Calculations on ATS-BPO4 with incorporated Ge and an H⁺ counterion with PBE-D4 yield a binding of NH3 of 142 kJ/mol, a binding of H2O of 72.2 kJ/mol, a binding of PH3 of 63.5 kJ/mol and a largest sphere that passes of 5.1 Å.
Calculations on ATS-type AlAsO4 with Cd and a proton with PBE-D3 yield a binding of NH3 of 119 kJ/mol, a binding of H2O of 64.8 kJ/mol, a binding of PH3 of 60.7 kJ/mol and a largest sphere that passes of 5.9 Å.